crystal & space group & system & functional & remark & result \\
\hline
Y$_2$MoO$_3$(SeO$_3$)$_3$ & P$\bar{1}$ & niobium incorporated on the molybdenum sublattice & DD-RSH-CAM & - & trap level E$_t$ − E$_v$ (+1/-1) 2.28 eV; trap depth E$_c$ − E$_t$ (+1/-1) 3.09 eV \\
GaAlSb$_2$ & P$\bar{4}$m2 & oxygen incorporated on the antimony sublattice & r2SCAN+rVV10 with HSE06 band edges & further charges may be stable & trap level E$_t$ − E$_v$ (+1/-1) 0.51 eV; trap depth E$_c$ − E$_t$ (+1/-1) 0.59 eV \\
Bi$_3$In$_5$S$_{12}$ & C2/m & tin incorporated on the bismuth sublattice, Wyckoff 4i, at 0.45 0 0.29 in direct coordinates & r2SCAN with HSE06 band edges & - & trap level E$_t$ − E$_v$ (+1/-1) 0.86 eV; trap depth E$_c$ − E$_t$ (+1/-1) 1.24 eV \\
Tl$_2$GeSe$_3$ & P$\bar{1}$ & lead incorporated on the thallium sublattice, Wyckoff 2i, at 0.25 0.18 0.89 in direct coordinates & HSE & - & trap level E$_t$ − E$_v$ (+1/-1) 1.31 eV; trap depth E$_c$ − E$_t$ (+1/-1) 0.29 eV \\
InSiSe$_3$ & C2/m & selenium vacancy, Wyckoff 4i, at 0.31 0 0.39 in direct coordinates & DD-RSH-CAM & further charges may be stable; From another starting structure this defect rearranged the whole cell, so a lower form exists, its energies are upper limits, and its levels may be wrong & trap level E$_t$ − E$_v$ (+2/+1) 0.24 eV; trap depth E$_c$ − E$_t$ (+2/+1) 1.20 eV; trap level E$_t$ − E$_v$ (+1/0) 0.41 eV; donor ionization energy (+1/0) 1.03 eV \\
In2TiO5 & Pnma & interstitial O & HSE & - & trap level E$_t$ − E$_v$ (+2/+1) 0.80 eV; trap depth E$_c$ − E$_t$ (+2/+1) 2.89 eV; trap level E$_t$ − E$_v$ (+1/0) 1.45 eV; donor ionization energy (+1/0) 2.24 eV; trap level E$_t$ − E$_v$ (0/-2) 2.48 eV; trap depth E$_c$ − E$_t$ (0/-2) 1.22 eV \\
lanthanum borogermanate & P3$_1$ & lanthanum vacancy & DD-RSH-CAM & further charges may be stable & trap level E$_t$ − E$_v$ (+1/0) 2.58 eV; donor ionization energy (+1/0) 5.35 eV; acceptor ionization energy (0/-1) 2.82 eV; trap depth E$_c$ − E$_t$ (0/-1) 5.11 eV; trap level E$_t$ − E$_v$ (-1/-3) 3.23 eV; trap depth E$_c$ − E$_t$ (-1/-3) 4.70 eV \\
NbO(AsO$_4$) & P4/n & praseodymium incorporated on the niobium sublattice & HSE & 4f levels left out & trap level E$_t$ − E$_v$ (-1/-2) 1.76 eV; trap depth E$_c$ − E$_t$ (-1/-2) 3.08 eV \\
pectolite (NaCa$_2$Si$_3$O$_8$(OH)) & - & oxygen self-interstitial & r2SCAN with HSE06 band edges & - & trap level E$_t$ − E$_v$ (+2/+1) 0.19 eV; trap depth E$_c$ − E$_t$ (+2/+1) 6.57 eV; trap level E$_t$ − E$_v$ (+1/0) 1.10 eV; donor ionization energy (+1/0) 5.66 eV; trap level E$_t$ − E$_v$ (0/-2) 3.36 eV; trap depth E$_c$ − E$_t$ (0/-2) 3.40 eV \\
NbSe$_2$Cl$_2$ & P$\bar{1}$ & chlorine vacancy, Wyckoff 2i, at 0.42 0.85 0.22 in direct coordinates & DD-RSH-CAM & - & trap level E$_t$ − E$_v$ (+1/0) 1.41 eV; donor ionization energy (+1/0) 0.98 eV; acceptor ionization energy (0/-1) 1.44 eV; trap depth E$_c$ − E$_t$ (0/-1) 0.94 eV \\
pseudowollastonite (calcium metasilicate) & C2/c & hydrogen interstitial & HSE & - & trap level E$_t$ − E$_v$ (+1/-1) 4.35 eV; trap depth E$_c$ − E$_t$ (+1/-1) 2.19 eV \\
2H-SnS2 & P-3m1 & O on S's site & r2SCAN+rVV10 with HSE06 band edges & further charges may be stable & trap level E$_t$ − E$_v$ (+2/0) 0.06 eV; trap depth E$_c$ − E$_t$ (+2/0) 2.26 eV \\
lithium orthothioborate & Pnma & nitrogen incorporated on the sulfur sublattice, 8d site (0.08, 0.59, 0.24) & r2SCAN with HSE06 band edges & - & trap level E$_t$ − E$_v$ (+1/0) 0.87 eV; donor ionization energy (+1/0) 3.27 eV; acceptor ionization energy (0/-1) 1.65 eV; trap depth E$_c$ − E$_t$ (0/-1) 2.48 eV \\
orthorhombic dicalcium stannide & - & lithium interstitial & HSE & - & trap level E$_t$ − E$_v$ (+1/0) 0.39 eV; donor ionization energy (+1/0) 0.00 eV \\
CuMg$_2$GaS$_4$ & I$\bar{4}$2m & magnesium-on-copper antisite defect & HSE & further charges may be stable & trap level E$_t$ − E$_v$ (+1/-1) 2.86 eV; trap depth E$_c$ − E$_t$ (+1/-1) 0.10 eV \\
hafnia & Pca2$_1$ & yttrium incorporated on the hafnium sublattice paired with yttrium incorporated on the hafnium sublattice & HSE & the host may rearrange around Y_Hf–Y_Hf(+1) & trap level E$_t$ − E$_v$ (+1/0) 0.50 eV; donor ionization energy (+1/0) 5.58 eV \\
wurtz-kesterite copper zinc silicon sulfide & - & copper vacancy, 2a position with (x, y, z) = (0, 0.15, 0) & HSE & - & acceptor ionization energy (0/-1) 0.17 eV; trap depth E$_c$ − E$_t$ (0/-1) 2.88 eV \\
A-lanthana & - & oxygen vacancy paired with an oxygen vacancy & r²SCAN & v_O–v_O(+4) may not be converged & trap level E$_t$ − E$_v$ (+4/+3) 2.35 eV \\
Ba$_4$O$_3$ & P$\bar{4}$3m & nitrogen incorporated on the oxygen sublattice & r2SCAN+rVV10 with HSE06 band edges & - & acceptor ionization energy (0/-1) 0.02 eV; trap depth E$_c$ − E$_t$ (0/-1) 0.43 eV \\
YIrF$_6$ & R$\bar{3}$ & fluorine vacancy & r2SCAN with HSE06 band edges & - & trap level E$_t$ − E$_v$ (+1/0) 0.97 eV; donor ionization energy (+1/0) 3.53 eV; acceptor ionization energy (0/-1) 2.28 eV; trap depth E$_c$ − E$_t$ (0/-1) 2.22 eV \\
orthorhombic SZO & Pnma & chlorine incorporated on the oxygen sublattice, Wyck. 4c, x/a = 0.48, y/b = 0.25, z/c = 0.57 & HSE & further charges may be stable & trap level E$_t$ − E$_v$ (+1/0) 5.31 eV; donor ionization energy (+1/0) 0.00 eV \\
CaSn(BO$_3$)$_2$ & R$\bar{3}$ & tin-on-calcium antisite defect & r2SCAN with HSE06 band edges & further charges may be stable & trap level E$_t$ − E$_v$ (+2/0) 2.97 eV; trap depth E$_c$ − E$_t$ (+2/0) 2.92 eV \\
Mg2SnSiP4 & I-4 & Al on Mg's site, site 2a at 0 0 0 & HSE & further charges may be stable & trap level E$_t$ − E$_v$ (+1/0) 2.28 eV; donor ionization energy (+1/0) 0.06 eV \\
Zn2TeSe & Cm & Te on Zn's site, site 2a at 0.24 0 0.75 & HSE & - & trap level E$_t$ − E$_v$ (-1/-2) 1.69 eV; trap depth E$_c$ − E$_t$ (-1/-2) 0.41 eV \\